Compound  Method  Remark  Result
isolated Au_ad on Cu(100) (biaxial tension, ε = 3%)  r2SCAN+rVV10  -  distance to the nearest Cu atom (at its lowest site) 2.52 Å; height above the clean surface's outermost atom (at its lowest site) 1.70 Å; Bader charge (at its lowest site) -0.41 e; magnitude of its Hirshfeld spin moment (at its lowest site) 0.00 μB
Co adatom on pseudomorphic 2 ML Cu/Ru(0001)  r2SCAN+rVV10  the added element's arrangement is assumed  distance to the nearest Cu atom (at its lowest site) 2.30 Å; height above the clean surface's outermost atom (at its lowest site) 1.12 Å; Bader charge (at its lowest site) 0.16 e; magnitude of its Hirshfeld spin moment (at its lowest site) 2.10 μB; energy in the hcp hollow less that in the fcc hollow -0.055 eV